DFT results

We ran harmonic transition-state theory on rev-vdW-DF2 on the reaction Mo((CH3)3CN)2Cl2* → Mo((CH3)3CN)Cl2* + (CH3)3CN* on Mo(110) precovered with 5.7 CH3 per nm² (supercell area of 1.75 nm²) (remark: this method missed its lab check on clean surfaces' barriers; the barrier may be too high, as the path starts above the reactants' lowest state; may be too fast, as any rise to the separated fragments isn't counted) and found that its log10 γ (reaction probability per gas-phase collision with the surface, no blocking by the layer, 300 °C) is 0.0.
When the reaction Ru(CH2CHCH2)2(cod)* → Ru(CH2CHCH2)(cod)* + CH2CHCH2* on Ru(0001) precovered with 7.5 O per nm² (1.59 nm² cell, cod: 1,5-cyclooctadiene) is calculated with harmonic transition-state theory on optB88-vdW//rev-vdW-DF2 (remark: the same calculation in rev-vdW-DF2 missed its lab check on clean surfaces' barriers; any barrier to entering the layer is left out; the saddle is mainly another motion than the bond's breaking; may be too fast, as any rise to the separated fragments isn't counted), the log10 γ (reaction probability per gas-phase collision with the surface, no blocking by the layer, 300 °C) is -0.2.